Formula, Symmetry, Case, Functional, Remark, Highest zone-center phonon [cm-1]
LiZrPt2, Fm-3m, at 6 GPa, PBEsol, without LO-TO splitting, 399
GaTe, -, sheet, SevenNet-l3i5+D3(BJ) (machine-learned potential), without LO-TO splitting, 258
C, -, "free-standing 2D crystal, -2% uniaxial strain in its plane, at right angles to a shortest lattice vector", PBE, "doubtful: the k-mesh, or the interpolation on it, may be too coarse; without LO-TO splitting", 1637
CdHgZn2S4, P3m1, -1% biaxial strain in the (10-10) plane, SevenNet-l3i5+D3(BJ) (machine-learned potential), without LO-TO splitting, 334